NbHf3O8 (C222) / MACE-MPA-0 (machine-learned potential) / mean atomic volume: 14.0 A^3/atom